DFT results

Ta3W5 (space group I-4m2, No. 119) was studied in PBEsol, where its K0 equals 279 GPa.